Relaxed structures from a DFT study of the reaction O-H* + Sn(iPr)(NMe2)3 → O-Sn(iPr)(NMe2)2* + HNMe2 (first ligand exchange) on hydroxylated β-Ga2O3(010), with 5.8 terminal OH and 5.8 bridging OH per nm²

They can include metastable forms and reference structures, such as a clean host or a free molecule. Learned potentials proposed many of the starting structures, and made any amorphous part.

A slab (C7Ga48H50N2O88Sn), relaxed in r2SCAN+rVV10 with the first 64 atoms held:
196
Lattice="11.595 0 0 -2.9132 11.8541 0 0 0 30" pbc="T T F"
H 0.086 2.013 6
H 5.876 2.017 6.003
H 3.481 5.823 6.08
H 9.279 5.826 6.08
H 0.776 6.104 6.14
H 6.575 6.106 6.142
H 3.143 9.469 6.338
H 8.938 9.467 6.337
O 2.661 6.245 6.365
O 8.458 6.245 6.366
O -0.102 5.953 6.536
O 5.697 5.956 6.537
O 2.764 10.25 6.752
O 8.56 10.249 6.75
O -0.211 1.915 6.909
O 5.583 1.913 6.912
H -0.789 7.461 7.335
H 5.008 7.463 7.335
H 4.661 0.448 7.402
H 10.461 0.448 7.402
H -1.98 11.414 7.382
H 3.818 11.414 7.382
H 4.384 3.201 7.571
H 10.173 3.206 7.567
Ga 0.117 4.928 8.009
Ga 5.914 4.929 8.009
Ga 2.827 6.977 7.999
Ga 8.624 6.977 8
O 1.466 0.061 8.066
O 7.263 0.061 8.067
O -1.32 7.886 8.054
O 4.477 7.888 8.054
O 1.3 11.826 8.139
O 7.098 11.827 8.137
O 1.547 3.789 8.156
O 7.344 3.789 8.156
O 4.306 3.982 8.152
O 10.102 3.982 8.155
O 1.374 8.075 8.207
O 7.172 8.075 8.207
Ga 1.709 9.922 8.244
Ga 7.506 9.922 8.243
Ga 1.116 1.959 8.26
Ga 6.912 1.959 8.261
Ga 2.921 4.041 9.534
Ga 8.717 4.042 9.535
Ga 4.236 1.048 9.645
Ga 10.034 1.049 9.644
O 2.686 2.036 9.598
O 8.483 2.036 9.598
O 0.06 5.902 9.586
O 5.857 5.903 9.587
O 2.857 5.961 9.554
O 8.654 5.961 9.555
Ga -0.029 7.827 9.558
Ga 5.768 7.827 9.558
O 0.17 9.835 9.603
O 5.967 9.835 9.604
Ga -1.381 10.825 9.586
Ga 4.416 10.825 9.586
O 2.834 9.941 9.747
O 8.632 9.941 9.747
O 0.026 1.931 9.768
O 5.823 1.93 9.769
O 4.148 3.981 11.047
O 9.949 3.98 11.048
O -1.294 7.881 11.04
O 4.506 7.881 11.041
O 1.54 3.846 11.13
O 7.34 3.851 11.133
Ga -0.034 4.84 11.069
Ga 5.76 4.841 11.074
Ga 2.898 7.004 11.073
Ga 8.695 7.003 11.073
O 1.33 8.014 11.141
O 7.129 8.016 11.142
O 4.279 0.042 11.182
O 10.069 0.047 11.188
Ga 1.33 1.866 11.218
Ga 7.129 1.872 11.217
Ga 1.55 9.988 11.218
Ga 7.351 9.992 11.214
O -1.4 11.81 11.162
O 4.395 11.816 11.153
Ga 2.98 4.044 12.563
Ga 8.782 4.047 12.56
O 0.049 5.905 12.57
O 5.847 5.904 12.578
O 2.815 5.962 12.59
O 8.609 5.962 12.592
Ga -0.128 7.82 12.566
Ga 5.67 7.819 12.569
Ga 4.356 1.067 12.717
Ga 10.147 1.06 12.733
O 0.172 1.91 12.74
O 5.967 1.935 12.733
O 2.776 2.056 12.65
O 8.573 2.064 12.662
O 0.093 9.796 12.657
O 5.89 9.799 12.652
O 8.508 9.946 12.749
Ga -1.472 10.816 12.726
Ga 4.319 10.809 12.701
O 2.711 9.929 12.753
O 4.292 4.002 13.989
O 10.081 4.013 14.003
O -1.411 7.837 14.021
O 4.378 7.847 14.022
O 1.639 3.913 14.149
Ga 0.082 4.886 14.085
Ga 5.87 4.9 14.104
Ga 2.802 6.94 14.144
Ga 8.593 6.96 14.137
O 4.272 0.025 14.224
Ga 1.416 1.908 14.249
Ga 7.198 1.906 14.248
O 7.427 3.913 14.18
O 1.258 7.946 14.181
O 7.037 7.944 14.167
Ga 7.244 9.95 14.233
Ga 1.456 9.955 14.249
O 4.358 11.838 14.237
O 10.058 0.026 14.257
O -1.427 11.83 14.287
Ga 3.241 3.986 15.536
Ga 8.995 3.999 15.516
Ga -0.296 7.831 15.532
Ga 5.478 7.848 15.541
O 0.014 1.994 15.612
O 2.769 2.166 15.626
O 8.578 2.161 15.644
O 0.108 5.939 15.614
O 5.887 5.955 15.635
O 0.044 9.675 15.59
O 5.837 9.691 15.601
O 5.835 1.96 15.664
O 2.865 5.869 15.678
O 8.643 5.894 15.677
O 8.566 9.873 15.722
Ga 4.211 1.02 15.784
Ga 10.02 1.031 15.81
O 2.733 9.97 15.806
Ga -1.368 10.798 15.822
Ga 4.406 10.828 15.787
H 5.648 2.816 16.129
H -0.024 2.757 16.217
H -0.353 5.452 16.338
H 5.464 5.454 16.374
H 3.383 6.38 16.37
H 9.181 6.394 16.358
H 8.029 10.269 16.444
H 2.179 10.42 16.498
O 4.561 3.994 16.852
O 10.31 4.061 16.869
O -1.351 7.513 17.029
O 4.385 7.546 17.011
H 7.282 0.801 17.201
O 1.205 11.815 17.203
O 10.313 0.013 17.284
H 3.909 8.318 17.331
O 4.682 11.749 17.314
H -1.765 8.296 17.403
O -1.469 11.488 17.51
H 4.377 3.382 17.634
H 6.515 11.686 17.655
H -2.387 11.756 17.713
H 10.021 4.039 17.785
H -0.024 2.172 18.313
H 1.492 3.092 18.271
H 1.204 9.38 18.528
H 5.934 1.017 18.559
H 6.369 2.734 18.724
Sn 3.083 0.547 18.851
C 0.796 2.567 18.933
N 4.311 2.286 18.989
C 5.724 1.93 19.113
H 2.57 10.265 19.211
C 1.625 9.774 19.457
H 0.356 3.317 19.611
N 1.47 1.533 19.684
H 11.343 0.255 19.806
H 4.612 4.185 19.835
H 2.944 3.598 19.928
C 3.986 3.297 19.995
H 1.85 8.926 20.113
C 0.661 10.734 20.148
H 6.019 1.766 20.16
H -0.292 10.22 20.311
C 0.52 0.736 20.432
H 4.167 2.944 21.021
H -1.883 11.809 21.001
H -0.011 1.37 21.157
H 2.151 11.752 21.363
C 1.198 11.231 21.488
H 3.422 0.064 21.983
H 1.378 10.39 22.167

A slab (C7Ga48H50N2O88Sn), relaxed in r2SCAN+rVV10 with the first 64 atoms held:
196
Lattice="11.595 0 0 -2.9132 11.8541 0 0 0 30" pbc="T T F"
H 0.086 2.013 6
H 5.876 2.017 6.003
H 3.481 5.823 6.08
H 9.279 5.826 6.08
H 0.776 6.104 6.14
H 6.575 6.106 6.142
H 3.143 9.469 6.338
H 8.938 9.467 6.337
O 2.661 6.245 6.365
O 8.458 6.245 6.366
O -0.102 5.953 6.536
O 5.697 5.956 6.537
O 2.764 10.25 6.752
O 8.56 10.249 6.75
O -0.211 1.915 6.909
O 5.583 1.913 6.912
H -0.789 7.461 7.335
H 5.008 7.463 7.335
H 4.661 0.448 7.402
H 10.461 0.448 7.402
H -1.98 11.414 7.382
H 3.818 11.414 7.382
H 4.384 3.201 7.571
H 10.173 3.206 7.567
Ga 0.117 4.928 8.009
Ga 5.914 4.929 8.009
Ga 2.827 6.977 7.999
Ga 8.624 6.977 8
O 1.466 0.061 8.066
O 7.263 0.061 8.067
O -1.32 7.886 8.054
O 4.477 7.888 8.054
O 1.3 11.826 8.139
O 7.098 11.827 8.137
O 1.547 3.789 8.156
O 7.344 3.789 8.156
O 4.306 3.982 8.152
O 10.102 3.982 8.155
O 1.374 8.075 8.207
O 7.172 8.075 8.207
Ga 1.709 9.922 8.244
Ga 7.506 9.922 8.243
Ga 1.116 1.959 8.26
Ga 6.912 1.959 8.261
Ga 2.921 4.041 9.534
Ga 8.717 4.042 9.535
Ga 4.236 1.048 9.645
Ga 10.034 1.049 9.644
O 2.686 2.036 9.598
O 8.483 2.036 9.598
O 0.06 5.902 9.586
O 5.857 5.903 9.587
O 2.857 5.961 9.554
O 8.654 5.961 9.555
Ga -0.029 7.827 9.558
Ga 5.768 7.827 9.558
O 0.17 9.835 9.603
O 5.967 9.835 9.604
Ga -1.381 10.825 9.586
Ga 4.416 10.825 9.586
O 2.834 9.941 9.747
O 8.632 9.941 9.747
O 0.026 1.931 9.768
O 5.823 1.93 9.769
O 4.15 3.983 11.047
O 9.948 3.975 11.048
O -1.295 7.881 11.037
O 4.506 7.878 11.04
O 1.539 3.849 11.131
O 7.339 3.847 11.132
Ga -0.037 4.838 11.069
Ga 5.763 4.841 11.073
Ga 2.897 7.004 11.072
Ga 8.693 7.004 11.071
O 1.328 8.013 11.138
O 7.128 8.016 11.143
O 4.275 0.041 11.178
O 10.071 0.049 11.188
Ga 1.33 1.866 11.217
Ga 7.13 1.867 11.219
Ga 1.553 9.988 11.213
Ga 7.348 9.994 11.216
O -1.402 11.809 11.165
O 4.395 11.811 11.164
O 2.773 2.064 12.645
Ga 2.978 4.049 12.558
Ga 8.781 4.041 12.56
O 0.044 5.904 12.569
O 5.848 5.904 12.576
O 2.81 5.966 12.593
O 8.61 5.956 12.586
Ga -0.131 7.819 12.561
Ga 5.668 7.822 12.568
O 0.089 9.795 12.65
Ga 4.352 1.074 12.704
Ga 10.149 1.061 12.733
O 0.17 1.919 12.739
O 5.971 1.926 12.737
O 8.573 2.06 12.665
O 5.889 9.802 12.652
O 2.714 9.926 12.744
Ga -1.474 10.816 12.732
Ga 4.319 10.815 12.728
O 8.505 9.946 12.753
O 4.282 4.013 13.992
O 10.086 4.014 14.006
O -1.423 7.837 14.01
O 4.385 7.843 14.024
Ga 0.077 4.904 14.094
Ga 5.869 4.893 14.096
Ga 8.59 6.945 14.133
Ga 2.798 6.962 14.14
O 4.268 0.016 14.202
Ga 1.401 1.9 14.249
O 1.629 3.919 14.169
O 7.431 3.914 14.169
O 1.237 7.943 14.166
O 7.042 7.938 14.171
Ga 1.443 9.947 14.227
Ga 7.249 9.957 14.24
O 10.062 0.032 14.257
Ga 7.203 1.901 14.26
O -1.433 11.831 14.287
O 4.351 11.831 14.287
Ga 3.204 3.995 15.516
Ga 8.996 3.992 15.515
Ga -0.321 7.854 15.525
Ga 5.5 7.853 15.535
O 0.012 1.987 15.639
O 5.809 2.006 15.628
O 2.782 2.152 15.588
O 8.574 2.162 15.643
O 5.883 5.94 15.63
O 0.098 5.961 15.625
O 0.029 9.693 15.587
O 5.842 9.699 15.573
Ga 4.22 1.024 15.738
O 2.854 5.894 15.675
O 8.641 5.881 15.676
O 2.73 9.895 15.743
Ga 10.01 1.027 15.818
O 8.56 9.898 15.753
Ga 4.385 10.798 15.835
Ga -1.375 10.837 15.86
H 5.65 2.828 16.142
H -0.081 2.786 16.194
H -0.361 5.47 16.348
H 5.443 5.476 16.377
H 3.374 6.387 16.37
H 9.183 6.394 16.351
H 2.182 10.334 16.442
H 8.011 10.309 16.461
O 4.461 4.006 16.899
O 10.324 4.048 16.871
O -1.413 7.541 17.005
O 4.455 7.548 17.035
O 1.403 11.778 17.141
O 10.23 0.018 17.302
H -1.927 8.314 17.259
H 4.092 8.346 17.43
O 4.652 11.402 17.501
O -1.405 11.593 17.504
H 6.422 11.653 17.643
H 1.61 2.131 17.681
H 4.127 3.501 17.681
H -2.324 11.837 17.704
H 10.027 3.97 17.781
H 3.917 11.852 17.973
H 6.061 2.701 18.433
H 1.709 3.769 18.373
H 0.071 9.396 18.507
C 1.846 2.696 18.578
H 7.622 1.977 18.834
Sn 3.963 0.506 18.986
N 3.232 2.456 18.977
C 6.596 2.135 19.198
H 1.692 9.294 19.196
H 1.126 2.426 19.366
C 0.633 9.419 19.442
N 5.951 0.859 19.45
H -1.755 10.82 19.787
H 0.324 8.552 20.036
H 6.661 2.765 20.099
H 3.465 4.245 20.057
C 3.52 3.162 20.226
C 0.366 10.708 20.212
H 7.656 0.007 20.329
C 6.59 0.154 20.546
H 4.523 2.93 20.582
C -1.087 10.839 20.648
H 3.239 11.017 20.68
H 2.803 2.918 21.024
H 1.015 10.757 21.092
H -1.273 11.761 21.205
H -1.353 10 21.3
H 6.519 0.693 21.506

A slab (C7Ga48H50N2O88Sn), relaxed in r2SCAN+rVV10 with the first 64 atoms held:
196
Lattice="11.595 0 0 -2.9132 11.8541 0 0 0 30" pbc="T T F"
H 0.086 2.013 6
H 5.876 2.017 6.003
H 3.481 5.823 6.08
H 9.279 5.826 6.08
H 0.776 6.104 6.14
H 6.575 6.106 6.142
H 3.143 9.469 6.338
H 8.938 9.467 6.337
O 2.661 6.245 6.365
O 8.458 6.245 6.366
O -0.102 5.953 6.536
O 5.697 5.956 6.537
O 2.764 10.25 6.752
O 8.56 10.249 6.75
O -0.211 1.915 6.909
O 5.583 1.913 6.912
H -0.789 7.461 7.335
H 5.008 7.463 7.335
H 4.661 0.448 7.402
H 10.461 0.448 7.402
H -1.98 11.414 7.382
H 3.818 11.414 7.382
H 4.384 3.201 7.571
H 10.173 3.206 7.567
Ga 0.117 4.928 8.009
Ga 5.914 4.929 8.009
Ga 2.827 6.977 7.999
Ga 8.624 6.977 8
O 1.466 0.061 8.066
O 7.263 0.061 8.067
O -1.32 7.886 8.054
O 4.477 7.888 8.054
O 1.3 11.826 8.139
O 7.098 11.827 8.137
O 1.547 3.789 8.156
O 7.344 3.789 8.156
O 4.306 3.982 8.152
O 10.102 3.982 8.155
O 1.374 8.075 8.207
O 7.172 8.075 8.207
Ga 1.709 9.922 8.244
Ga 7.506 9.922 8.243
Ga 1.116 1.959 8.26
Ga 6.912 1.959 8.261
Ga 2.921 4.041 9.534
Ga 8.717 4.042 9.535
Ga 4.236 1.048 9.645
Ga 10.034 1.049 9.644
O 2.686 2.036 9.598
O 8.483 2.036 9.598
O 0.06 5.902 9.586
O 5.857 5.903 9.587
O 2.857 5.961 9.554
O 8.654 5.961 9.555
Ga -0.029 7.827 9.558
Ga 5.768 7.827 9.558
O 0.17 9.835 9.603
O 5.967 9.835 9.604
Ga -1.381 10.825 9.586
Ga 4.416 10.825 9.586
O 2.834 9.941 9.747
O 8.632 9.941 9.747
O 0.026 1.931 9.768
O 5.823 1.93 9.769
O 4.148 3.983 11.048
O 9.947 3.977 11.048
O -1.293 7.882 11.039
O 4.505 7.879 11.041
O 1.54 3.848 11.132
O 7.339 3.849 11.131
Ga -0.036 4.838 11.069
Ga 5.761 4.841 11.073
Ga 2.897 7.003 11.074
Ga 8.694 7.005 11.072
O 1.329 8.014 11.14
O 7.128 8.016 11.141
O 4.275 0.044 11.184
O 10.072 0.047 11.187
Ga 1.331 1.869 11.219
Ga 7.129 1.868 11.217
Ga 1.552 9.99 11.214
Ga 7.348 9.992 11.213
O -1.401 11.812 11.159
O 4.397 11.812 11.159
Ga 2.98 4.047 12.565
Ga 8.779 4.044 12.561
O 0.045 5.902 12.57
O 5.847 5.904 12.576
O 2.811 5.966 12.595
O 8.614 5.961 12.588
Ga -0.128 7.817 12.564
Ga 5.668 7.82 12.569
Ga 4.354 1.068 12.72
Ga 10.15 1.063 12.73
O 0.174 1.917 12.741
O 5.971 1.921 12.732
O 2.775 2.059 12.654
O 8.573 2.059 12.66
O 0.091 9.797 12.654
O 5.889 9.8 12.65
O 2.711 9.934 12.747
O 8.507 9.943 12.748
Ga -1.475 10.815 12.717
Ga 4.32 10.815 12.717
O 4.282 4.01 13.993
O 10.084 4.008 14.002
O -1.415 7.844 14.02
O 4.385 7.847 14.028
Ga 0.08 4.888 14.088
Ga 5.868 4.892 14.097
Ga 2.803 6.954 14.147
Ga 8.597 6.953 14.135
O 4.262 0.022 14.231
O 1.635 3.911 14.166
O 7.433 3.916 14.164
O 1.246 7.945 14.171
O 7.045 7.943 14.167
Ga 1.443 9.952 14.23
Ga 7.246 9.954 14.232
O 10.061 0.029 14.251
Ga 1.413 1.903 14.254
Ga 7.201 1.902 14.254
O -1.431 11.829 14.273
O 4.355 11.827 14.273
Ga 3.224 3.987 15.536
Ga 8.992 3.996 15.513
Ga -0.301 7.838 15.531
Ga 5.503 7.844 15.54
O 0.012 1.977 15.624
O 5.805 2.01 15.604
O 2.771 2.155 15.632
O 8.569 2.162 15.639
O 0.106 5.946 15.613
O 5.891 5.943 15.626
O 0.043 9.686 15.602
O 5.849 9.694 15.581
O 2.859 5.885 15.681
O 8.645 5.889 15.675
O 8.557 9.899 15.749
Ga 4.222 1.022 15.784
Ga 10.003 1.032 15.806
O 2.719 9.917 15.756
Ga -1.38 10.804 15.812
Ga 4.392 10.784 15.806
H 5.649 2.843 16.11
H -0.046 2.76 16.203
H -0.353 5.459 16.34
H 5.454 5.456 16.366
H 3.374 6.378 16.379
H 9.183 6.393 16.356
H 2.177 10.33 16.47
H 8.013 10.317 16.457
O 4.523 4.029 16.868
O 10.316 4.052 16.861
O -1.367 7.51 17.019
O 4.453 7.545 17.034
O 4.315 0.037 17.267
O 10.25 0.006 17.279
H -1.788 8.289 17.394
H 4.108 8.332 17.465
O 4.595 11.447 17.468
O -1.353 11.585 17.461
H 0.669 0.038 17.699
H 4.34 3.476 17.686
H 6.466 11.68 17.679
H 6.699 0.014 17.78
H 10.03 4 17.777
H 6.133 1.715 18.064
H 0.2 2.309 18.256
H 1.715 3.223 18.414
H 0.336 9.312 18.55
Sn 3.247 0.609 18.897
H 6.332 3.225 18.936
C 5.862 2.232 18.981
C 0.97 2.645 18.969
N 4.412 2.382 19.085
H 2.686 10.315 19.173
C 0.044 9.514 19.585
H -1.041 9.639 19.6
H 11.426 0.313 19.654
N 1.588 1.549 19.678
H 0.476 3.332 19.674
H 6.31 1.706 19.838
H 4.529 4.244 20.056
C 0.779 10.735 20.131
C 4.117 3.242 20.232
H 0.29 8.623 20.174
C 2.286 10.493 20.174
C 0.598 0.721 20.335
H 3.045 3.324 20.39
H 2.836 11.333 20.603
H 2.512 9.607 20.777
H -1.84 11.737 20.85
H 0.064 1.309 21.094
H 0.418 10.968 21.138
H 4.565 2.863 21.164

A slab (C7Ga48H50N2O88Sn), relaxed in r2SCAN+rVV10 with the first 64 atoms held:
196
Lattice="11.595 0 0 -2.9132 11.8541 0 0 0 30" pbc="T T F"
H 0.086 2.013 6
H 5.876 2.017 6.003
H 3.481 5.823 6.08
H 9.279 5.826 6.08
H 0.776 6.104 6.14
H 6.575 6.106 6.142
H 3.143 9.469 6.338
H 8.938 9.467 6.337
O 2.661 6.245 6.366
O 8.458 6.245 6.366
O -0.102 5.953 6.536
O 5.697 5.956 6.538
O 8.56 10.249 6.75
O 2.764 10.25 6.752
O -0.211 1.915 6.909
O 5.583 1.913 6.912
H -0.789 7.461 7.334
H 5.008 7.463 7.335
H 4.661 0.448 7.402
H 10.461 0.448 7.402
H -1.98 11.414 7.382
H 3.818 11.414 7.382
H 4.384 3.201 7.571
H 10.173 3.206 7.567
Ga 0.117 4.928 8.009
Ga 5.914 4.929 8.009
Ga 2.827 6.977 7.999
Ga 8.624 6.977 8
O 1.466 0.061 8.066
O 7.262 0.062 8.067
O -1.32 7.886 8.054
O 4.476 7.888 8.054
O 1.3 11.826 8.138
O 7.098 11.827 8.137
O 1.547 3.789 8.156
O 7.344 3.789 8.156
O 4.306 3.982 8.152
O 10.102 3.982 8.155
O 1.374 8.075 8.206
O 7.172 8.075 8.206
Ga 1.709 9.922 8.244
Ga 7.506 9.922 8.244
Ga 1.116 1.959 8.26
Ga 6.912 1.959 8.261
Ga 2.921 4.041 9.534
Ga 8.717 4.042 9.535
Ga 4.236 1.048 9.644
Ga 10.034 1.049 9.644
O 2.686 2.036 9.598
O 8.483 2.036 9.598
O 0.06 5.902 9.586
O 5.857 5.903 9.587
O 2.857 5.961 9.554
O 8.654 5.961 9.554
Ga -0.03 7.827 9.558
Ga 5.768 7.827 9.558
O 0.17 9.834 9.603
O 5.967 9.835 9.604
Ga -1.381 10.825 9.586
Ga 4.416 10.825 9.586
O 2.834 9.941 9.747
O 8.632 9.941 9.747
O 0.026 1.931 9.768
O 5.823 1.93 9.769
O 9.943 3.985 11.049
O -1.29 7.89 11.039
O 1.545 3.847 11.127
O 7.336 3.87 11.134
O 4.162 3.989 11.053
Ga -0.034 4.834 11.063
Ga 5.763 4.88 11.127
Ga 2.906 7.007 11.058
Ga 8.698 7.013 11.065
O 4.521 7.868 11.061
O 1.334 8.014 11.137
O 4.281 0.042 11.18
O 10.059 0.044 11.183
Ga 1.329 1.87 11.214
Ga 7.12 1.883 11.211
O 7.125 8.007 11.151
Ga 1.55 9.988 11.207
Ga 7.342 9.984 11.215
O -1.401 11.812 11.154
O 4.389 11.822 11.151
O 2.775 2.054 12.642
Ga 3.004 4.039 12.564
Ga 8.754 4.074 12.554
O 0.052 5.907 12.559
O 2.827 5.958 12.564
O 8.629 5.989 12.595
Ga -0.121 7.822 12.561
Ga 5.675 7.802 12.62
O 0.094 9.806 12.635
O 5.892 9.796 12.648
Ga 4.35 1.07 12.708
Ga 10.126 1.075 12.715
O 0.158 1.903 12.723
O 5.947 1.957 12.729
O 8.549 2.081 12.651
O 5.847 5.887 12.675
O 2.715 9.933 12.743
O 8.499 9.931 12.749
Ga -1.487 10.801 12.702
Ga 4.326 10.809 12.696
O 10.064 3.983 13.976
O -1.386 7.881 14.037
O 1.589 3.843 14.122
O 4.28 3.983 14.054
Ga 0.061 4.866 14.054
Ga 2.853 6.998 14.076
Ga 8.62 7.003 14.127
O 4.45 7.848 14.086
O 4.275 0.043 14.231
O 7.262 0.004 14.217
O 10.051 0.034 14.23
Ga 1.393 1.869 14.233
Ga 7.186 1.939 14.214
O 7.397 3.96 14.214
O 1.277 7.975 14.155
O 7.062 7.961 14.224
Ga 1.439 9.974 14.212
Ga 7.209 9.962 14.231
Ga 5.817 4.967 14.301
O -1.439 11.815 14.253
Ga 3.089 3.986 15.485
Ga 8.983 3.99 15.496
O 2.646 5.817 15.488
O 0.032 5.937 15.542
Ga -0.215 7.857 15.516
O 2.785 2.139 15.622
O 8.565 2.155 15.603
O 0.053 9.73 15.564
O 5.786 9.756 15.582
O 0.038 1.93 15.65
O 5.86 1.981 15.713
O 8.692 5.908 15.657
Ga 5.58 7.86 15.718
O 8.509 9.93 15.744
Ga 4.232 1.041 15.783
Ga 10.002 1.03 15.782
O 2.704 9.95 15.791
Ga -1.415 10.793 15.798
Ga 4.357 10.856 15.768
O 5.695 5.926 15.871
H -0.08 2.756 16.167
H 3.04 6.405 16.198
H -0.352 5.452 16.306
H 9.255 6.349 16.33
H 6.423 1.628 16.434
H 7.979 10.325 16.472
H 2.144 10.435 16.45
O 3.858 7.545 16.737
O 10.381 4.007 16.796
H 6.818 3.721 16.972
H 3.284 8.287 16.957
O -1.035 7.566 17.136
O 3.837 4.272 17.203
O 4.398 0.033 17.286
O 7.262 0.03 17.28
O 10.135 0.057 17.301
O -1.234 11.483 17.455
H 8.292 8.266 17.639
H 0.584 11.723 17.633
H 0.913 0.151 17.721
H 4.076 3.504 17.736
H 10.123 3.857 17.709
N 6.243 7.768 17.741
H -1.181 8.365 17.65
H 3.5 11.782 17.737
H 6.333 11.836 17.683
H 7.943 6.534 17.753
C 7.201 3.816 17.989
H 8.198 4.297 17.951
Sn 5.014 5.969 17.958
C 7.64 7.518 18.094
H 4.767 9.197 18.278
H 6.431 9.781 18.34
H 7.361 2.797 18.375
H 1.839 6.736 18.525
C 5.788 8.917 18.53
N 6.283 4.567 18.793
H 2.709 8.168 19.095
H 7.78 7.557 19.181
C 2.436 7.141 19.347
H 2.534 4.418 19.538
H 5.829 8.698 19.605
C 3.649 6.273 19.656
C 6.811 4.805 20.119
H 7.803 5.29 20.104
C 3.219 4.923 20.223
H 1.779 7.19 20.223
H 4.06 4.252 20.405
H 4.268 6.79 20.399
H 6.925 3.859 20.667
H 6.141 5.44 20.702
H 2.687 5.061 21.171

A slab (C7Ga48H50N2O88Sn), relaxed in r2SCAN+rVV10 with the first 64 atoms held:
196
Lattice="11.595 0 0 -2.9132 11.8541 0 0 0 30" pbc="T T F"
H 0.086 2.013 6
H 5.876 2.017 6.003
H 3.481 5.823 6.08
H 9.279 5.826 6.08
H 0.776 6.104 6.14
H 6.575 6.106 6.142
H 3.143 9.469 6.338
H 8.938 9.467 6.337
O 2.661 6.245 6.365
O 8.458 6.245 6.366
O -0.102 5.953 6.536
O 5.697 5.956 6.537
O 2.764 10.25 6.752
O 8.56 10.249 6.75
O -0.211 1.915 6.909
O 5.583 1.913 6.912
H -0.789 7.461 7.335
H 5.008 7.463 7.335
H 4.661 0.448 7.402
H 10.461 0.448 7.402
H -1.98 11.414 7.382
H 3.818 11.414 7.382
H 4.384 3.201 7.571
H 10.173 3.206 7.567
Ga 0.117 4.928 8.009
Ga 5.914 4.929 8.009
Ga 2.827 6.977 7.999
Ga 8.624 6.977 8
O 1.466 0.061 8.066
O 7.263 0.061 8.067
O -1.32 7.886 8.054
O 4.477 7.888 8.054
O 1.3 11.826 8.139
O 7.098 11.827 8.137
O 1.547 3.789 8.156
O 7.344 3.789 8.156
O 4.306 3.982 8.152
O 10.102 3.982 8.155
O 1.374 8.075 8.207
O 7.172 8.075 8.207
Ga 1.709 9.922 8.244
Ga 7.506 9.922 8.243
Ga 1.116 1.959 8.26
Ga 6.912 1.959 8.261
Ga 2.921 4.041 9.534
Ga 8.717 4.042 9.535
Ga 4.236 1.048 9.645
Ga 10.034 1.049 9.644
O 2.686 2.036 9.598
O 8.483 2.036 9.598
O 0.06 5.902 9.586
O 5.857 5.903 9.587
O 2.857 5.961 9.554
O 8.654 5.961 9.555
Ga -0.029 7.827 9.558
Ga 5.768 7.827 9.558
O 0.17 9.835 9.603
O 5.967 9.835 9.604
Ga -1.381 10.825 9.586
Ga 4.416 10.825 9.586
O 2.834 9.941 9.747
O 8.632 9.941 9.747
O 0.026 1.931 9.768
O 5.823 1.93 9.769
O 4.149 3.977 11.044
O -1.292 7.877 11.041
O 4.505 7.887 11.037
O 7.34 3.841 11.139
O 1.539 3.852 11.131
O 9.949 3.98 11.051
Ga -0.037 4.848 11.082
Ga 5.763 4.832 11.064
Ga 2.899 7.01 11.064
Ga 8.694 7 11.072
O 1.329 8.017 11.141
O 7.127 8.014 11.139
O 10.076 0.044 11.184
O 4.274 0.051 11.191
Ga 1.329 1.875 11.215
Ga 7.128 1.867 11.226
Ga 1.551 9.995 11.213
Ga 7.343 9.989 11.209
O -1.407 11.819 11.151
O 4.396 11.811 11.162
O 2.774 2.062 12.647
Ga 8.795 4.033 12.576
Ga 2.98 4.054 12.558
O 0.044 5.9 12.595
O 5.849 5.902 12.559
O 2.813 5.971 12.58
O 8.616 5.952 12.586
Ga -0.128 7.817 12.568
Ga 5.667 7.818 12.565
O 0.09 9.804 12.646
Ga 4.355 1.071 12.734
Ga 10.152 1.054 12.727
O 0.166 1.929 12.747
O 8.579 2.049 12.662
O 5.883 9.805 12.651
O 8.501 9.938 12.743
Ga -1.482 10.809 12.697
Ga 4.314 10.821 12.728
O 5.983 1.906 12.759
O 2.702 9.947 12.751
O 4.297 3.997 13.979
O 10.098 3.989 14.021
O -1.423 7.869 14.013
O 4.373 7.854 14.016
Ga 0.08 4.893 14.13
Ga 5.89 4.875 14.066
Ga 2.782 6.975 14.118
Ga 8.592 6.969 14.114
O 7.032 7.945 14.147
Ga 1.426 1.914 14.227
O 1.643 3.919 14.156
O 7.446 3.893 14.177
O 1.223 7.953 14.169
Ga 7.228 9.944 14.223
Ga 1.427 9.974 14.23
O -1.421 11.833 14.235
O 4.269 0.047 14.259
O 10.08 0.023 14.252
Ga 7.227 1.885 14.279
O 4.374 11.812 14.298
Ga 3.232 4.006 15.516
Ga 9.009 4.011 15.547
Ga -0.321 7.85 15.534
Ga 5.473 7.824 15.531
O 2.789 2.172 15.615
O 8.631 2.158 15.634
O 2.845 5.902 15.644
O 5.906 5.933 15.588
O 8.64 5.914 15.64
O 0.03 9.709 15.606
O 5.85 9.668 15.603
O 0.102 1.965 15.741
O 5.847 1.974 15.681
O 0.076 5.949 15.662
O 2.724 9.892 15.71
Ga 4.227 1.047 15.821
Ga 10.055 1.027 15.805
O 8.54 9.888 15.751
Ga -1.411 10.817 15.778
Ga 4.387 10.75 15.835
H 5.764 2.766 16.249
H 5.406 5.383 16.259
H 3.399 6.431 16.302
H 9.164 6.406 16.337
H -0.444 5.462 16.362
H 7.989 10.332 16.44
H 0.673 1.6 16.45
H 2.196 10.202 16.474
O 4.543 4.072 16.85
O 10.086 4.296 17.031
O -1.417 7.59 17.013
O 4.331 7.584 16.97
H -1.95 8.366 17.215
O 4.373 0.036 17.306
H 10.539 3.506 17.337
O -1.431 11.824 17.295
O 7.309 11.843 17.287
O 4.573 11.484 17.472
H 6.411 11.699 17.646
H 6.72 0.162 17.719
H 4.26 4.493 17.717
H 7.315 6.237 17.748
H -2.289 11.73 17.737
H 0.586 11.787 17.713
H 7.11 8.866 17.914
H 1.953 5.893 18.009
H 1.733 8.276 18.503
H 2.257 9.967 18.644
C 7.399 6.23 18.837
H 1.913 4.357 18.883
C 2.257 5.399 18.934
Sn 4.554 7.329 18.915
C 7.213 8.745 18.996
N 3.714 5.425 19.087
H 8.468 6.292 19.068
H 7.039 5.26 19.186
H 8.281 8.806 19.236
C 2.097 9.034 19.202
C 6.65 7.403 19.461
H 6.715 9.598 19.461
H 1.732 5.881 19.771
N 3.297 8.584 19.887
H 1.296 9.219 19.93
H 4.119 10.539 20.134
H 3.803 3.674 20.25
C 4.095 4.729 20.314
H 5.177 4.764 20.457
H 6.693 7.341 20.553
C 3.871 9.634 20.709
H 3.616 5.152 21.21
H 4.78 9.284 21.205
H 3.162 9.921 21.496
